First-principles data

Q: What does GGA-PBEsol give for potassium sodium zinc fluoride (K2NaZnF6) [I4/m]?
A: The formation enthalpy is -2.40 eV/atom.